Computed values

We ran PET-OMAD-S (machine-learned potential) on Co2HfSi2 (I4/mmm) (at 6 GPa) and found that its B0 is 218 GPa.
When ordered Hf0.5Ti1.5Cu (P4mm, No. 99) is calculated with PBEsol, the B0 is 135 GPa.
We ran PET-OMAD-S (machine-learned potential) on CaCdTe2 (P4/mmm, No. 123) and found that its B0 is 44 GPa.
We ran PBEsol on NiO6ScSiY (R3, No. 146) and found that its B0 is 184 GPa.
We ran PBEsol on LaRu2Ga2C (P4/mmm) and found that its B0 is 166 GPa.
When ordered Ba0.75Ca0.25Te (P4/mmm, No. 123) is calculated with PET-OMAD-S+D3(BJ) (machine-learned potential), the B0 is 37 GPa.
We ran LDA on CuNb (P63/mmc, No. 194) and found that its B0 is 186 GPa.
We ran PET-OMat-S (machine-learned potential) on Bi4Mg2PbSi (I-4, No. 82) and found that its B0 is 30 GPa.
We ran MACE-MPA-0 (machine-learned potential) on Al5CoZr (P4/mmm, No. 123) and found that its B0 is 129 GPa.
We ran PET-OMat-S (machine-learned potential) on Br5ClMgPb2 (Cm, No. 8) and found that its B0 is 7 GPa.
When ScTiSnN (P-6m2) is calculated with PBEsol, the B0 is 136 GPa.
We ran LDA on At2Cl2Cs2Pb (I4/mmm, No. 139) and found that its B0 is 19 GPa.